- Si dangling bond (backed by two Si and one O) near the interface of SiO2 on Si(001) (model 3), at a depth of 0.8 Å in the Si from interface 2: HISS (remark: one site in one model; one charge is only metastable; the same calculation in HSE06 failed its lab check) (0/-1) charge transition level above the Si VBM 1.72 eV